First-principles data

Calculations on amorphous TiN with one added K atom (relaxed from the largest voids, site-averaged) with r2SCAN meta-GGA (remark: a learned potential made the glass) yield a K Bader charge in the transition state for the lowest-barrier migration hop of 0.61 e, a volume of the Bader basin of K at the easiest hop's saddle of 14.1 Å3, a magnetic moment of K at the saddle point of the jump with the lowest migration barrier of 0 μ_B and a K nearest-neighbor distance in the transition state of the easiest hop of 2.42 Å. With r2SCAN meta-GGA, we obtain for K substituting for Ta in amorphous Ta$_{4}$N (averaged over sites) (remark: a learned potential made the glass) a Bader effective charge of K, positive for electron loss of 0.48 e, a V$_{B}$(K) of 13.8 Å3, a magnetic moment of K of 0 μ_B and a minimum interatomic distance to K of 2.46 Å.